compound	space group	system	functional	remark	result	experiment
SiCl4	I-43m	at 1.5 GPa	PBEsol+D3(BJ)	-	average electron effective mass 3.46 m0	-
MgZrZn	P4/nmm	-	rev-vdW-DF2	-	N(E) within ~0.2 eV of EF 0.568 states/eV per atom	-
Pd6Ta7	R-3m	-	EAM (force field)	-	C44 26.86 GPa; polycrystalline Poisson's ratio ν (Hill average) 0.400; speed of sound (longitudinal, polycrystalline) 4.219 km/s; isotropic aggregate VS 1.722 km/s; Debye temperature from elastic constants 223.8 K	-
Mo3V2Ta	I4/mmm	-	PET-MAD-S 1.6 (machine-learned potential)	-	Voigt–Reuss–Hill shear modulus 63.55 GPa; VRH Young's modulus 169.9 GPa; C11 253.9 GPa; C12 148.9 GPa; C13 116.0 GPa; C33 287.8 GPa	-
Ta6CP5	Amm2	-	HSE	doubtful: it includes the strain energy of another functional's geometry	enthalpy of formation -0.39 eV atom⁻¹	-
Al3Ru2	I4/mmm	+1.5% uniaxial strain along [100]	rSCAN	-	computed band gap 0.00 eV	-
Al2NaS3I	Cm	on the lattice of AgAl2S3I	TASK	-	average electron effective mass 0.56 m0	-
Ba2SbBr	R-3m	-	GGA-PBEsol	-	average electron effective mass 0.38 m0	-
NiPt2Ti3Ge3	P3m1	-	GGA-PBEsol	-	C13 106.8 GPa; C33 283.2 GPa; C44 65.42 GPa; polycrystalline Poisson's ratio ν (Hill average) 0.314; speed of sound (longitudinal, polycrystalline) 5.304 km/s; isotropic aggregate VS 2.762 km/s	-
RhC4N2H4Br2	Cmmm	-	r2SCAN+rVV10	doubtful	c 3.819 Å	-
ordered Ba0.25Ca0.75Se	Cmmm	-	MS-PBEl	-	computed Eg (direct) 2.513 eV	-
Pt6ZnSb	P4/mmm	+2.4% biaxial strain in the (001) plane	r²SCAN	-	N(E) within ~0.2 eV of EF 0.557 states/eV per atom; average in-plane stress (tensile positive) 4.879 GPa	-
Cr2Sr2O5	Pmmm	no spin	optB86b-vdW	doubtful	N(E) within ~0.2 eV of EF 0.734 states/eV per atom	-
CrCu5	Cmmm	on the lattice of CrNi5	DFT-LDA	-	magnetic moment per atom 0.52 μ_B/atom	-
C6H11Cl3O2	P21/c	at 2 GPa	HSE06+D3	-	lattice parameter a 12.14 Å; length of lattice vector b 4.789 Å; c 15.73 Å; volumetric mass density 1.837 g/cm^3; ⟨dNN⟩ 1.165 Å; shortest O–X distance (X in the first shell) 0.981 Å	-
TiCoGe	P63mc	-	DFT-LDA	-	N(E) within ~0.2 eV of EF 1.007 states/eV per atom; energy relative to the P-62m phase 25.76 meV atom⁻¹	-
AgMn2Sc3	P4/mmm	-	PBEsol+SOC	-	magnetic moment per atom 0.52 μ_B/atom	-
SnZnAl2N4	Pm	on the lattice of Sc2ZnSnN4	GGA-PBEsol	-	isotropic aggregate VS 4.071 km/s; Debye temperature from elastic constants 555.0 K	-
S	P3221	+4.5% biaxial strain in the (11-20) plane	evGW@r2SCAN	-	computed band gap 4.12 eV	unstrained S (orthorhombic, Fddd): band gap 2.6 eV
Sr2ZrO2Te2	I4/mmm	-	DFT-LDA	doubtful	average electron effective mass 0.41 m0	-
Ru3Ti3Si2Ge	P-6	-	r²SCAN	-	enthalpy of formation -0.85 eV atom⁻¹	-
VBaI4	P2/m	spins 120° spiral	HSE06+D3(BJ)	-	largest local spin magnetic moment μ_spin 2.690 μ_B; ΔE vs. the state converged from a ferromagnetic initial guess -0.427 meV per V atom	-
Ir5CoAl4	P4/mmm	at 10 GPa	GGA-PBEsol	-	magnetic moment per atom 0.28 μ_B/atom	-
PdNiSrSi	R3m	-	r²SCAN	-	cell volume per atom 19.9 Å3/atom	-
TiCaH4	R-3m	-	HSE	without LO-TO splitting	ω_max(Γ) 1503 1/cm	-
GaBiO2S	P4mm	-	GGA-PBEsol	-	lattice parameter a 3.776 Å; c 5.606 Å; volumetric mass density 7.122 g/cm^3; ⟨dNN⟩ 2.120 Å	-
Zr2MoAu	P4/mmm	-	GGA-PBEsol	-	Debye temperature from elastic constants 256.9 K	-
Ga2CuPd	P4/mmm	-	HSE03	-	N(E) within ~0.2 eV of EF 0.238 states/eV per atom; average Fermi velocity 10.54 10⁵ m/s	-
PbGe6S2Se5	C2/m	-	GGA-PBEsol	-	enthalpy of formation -0.28 eV atom⁻¹	-
C4H20Cl6Ir2O6	P-1	+1.6% biaxial strain in the (001) plane	r2SCAN+D3(BJ)-ATM	-	computed band gap 2.47 eV	-
ordered In0.4Al0.2Ga0.4P0.8As0.2	Cm	+2.4% uniaxial strain along [100]	r²SCAN	-	cell volume per atom 23.1 Å3/atom	-
YAgBa4O6	Cmcm	at 20 GPa	r²SCAN	-	computed Eg (direct) 1.665 eV	-